Computed values

Task: estimate the HSE06 on r2SCAN geometries result for a Ga atom (bonded to 4 O at 1.81 to 1.89 Å) in amorphous InGaZnO4 (cooled at 270 K/ps) (defect-free, quenched sample 3) (remark: such values missed their lab check; a learned potential made the glass).
Answer: ⁷¹Ga C_Q 15.5 MHz

Q: What does DD-PBE0 on HSE06 geometries give for the F_i-V_Ge associate in zincblende SiGe (an ordered alloy, charge -1, spin 1, about Cs symmetry, nucleus: Si with 4 Ge at 2.39 to 2.40 Å, 2.39 Å from the atom with the most spin, mean of 2 alike) (remark: the isotropic part lacks core polarization)?
A: The ²⁹Si Fermi contact term is -5.97 MHz and the ²⁹Si anisotropic hyperfine parameter b (with A∥ = a + 2b) is -1.43 MHz.